IrO2 (#136) | DFT (LDA) | density of states within about 0.2 eV of the Fermi level: 0.468 states/eV per atom
Zr2Ni (#140), uniaxial strain ε = +2.4% along [100] | WC | density of states within about 0.2 eV of the Fermi level: 1.034 states/eV per atom
half-Heusler MgCuBi | DFT-PBEsol | density of states within about 0.2 eV of the Fermi level: 0.193 states/eV per atom | mean Fermi velocity: 7.888 10⁵ m/s | shear modulus (Hill average): 32.71 GPa | Young's modulus (Hill average): 83.96 GPa | elastic constant C11: 102.0 GPa | elastic constant C12: 45.85 GPa
rocksalt ZnS (#225) | PW91 (remark: doubtful) | density of states within about 0.2 eV of the Fermi level: 0.085 states/eV per atom